Calculated properties

diffusion of the interstitial N along the Σ7 (321)[-111] symmetric tilt grain boundary in CsCl-type NiAl / RPBE (remark: not checked against measurements) / segregation energy from the same defect in bulk NiAl (negative if bound): -1.02 eV
diffusion of the pair of substitutional Cl and a vacancy on Ni sites along the coincidence interface of NiAl(110) with Si-terminated 3C-SiC(111), near-coincidence 10:14 cell, rotated through 10.9°, SiC layer under 1.4% and -0.6% in-plane strain / PBEsol (remark: the same calculation in r2SCAN missed its lab check; an idealized interface) / segregation energy from the same defect in bulk NiAl (negative if bound): -2.37 eV